O-deficient site (V_O) with added N close to the a-SiO2/a-InGaZnO4 interface, 0.3 Å into the amorphous SiO2 from interface 1 by DFT-HSE06 (remark: one site in one model) -> net spin moment of the cell at charge +3 2 Bohr magnetons, distance from the N atom to its nearest bonded neighbor, O, in the +3 charge state 1.249 angstrom, IAO charge of the N atom, charge state +3 -0.02 e, highest Hirshfeld atomic spin density, on N, q = +3 1.25 Bohr magnetons